With HSE06-D3(BJ)//r²SCAN+rVV10, we obtain for the etch step (*C)3CH + F(g) → (*C)3C• + HF(g) (F• taking H) on fully hydrogen-covered diamond(111), a single H on each outermost C (0.88 nm² surface cell) (remark: this method missed its lab check on barriers; no saddle was found; semilocal DFT tends to lower or remove radicals' barriers) an effective activation energy E_a,eff (largest uphill climb from any state to a later one, desorption included) of 0.42 eV.